Simulation summary

We ran DFT (PBEsol) on Al3GaSc2Si4Ta2 (C2) and found that its mean density of states in a window of roughly ±0.4 eV centred on EF is 0.655 states/eV per atom.

We ran HSE06@PBE on ClMg2P (R3m) (under biaxial strain of +2.4% in the (0001) plane, other dimensions fixed) and found that its calculated Eg (direct) is 1.040 eV.